{"formula": "PtRu₇W₂", "sg": "P3m1, no. 156", "xc": "HSE06", "formation energy [eV per atom]": 0.04}